{"compound": "AlGa5N3P3", "space_group": "No. 8", "method": "revTPSS", "remark": "doubtful: it includes the strain energy of another functional's geometry", "mixing enthalpy with respect to Cm Ga5AlN6 and Cm Ga5AlP6 [meV per atom]": 159.4}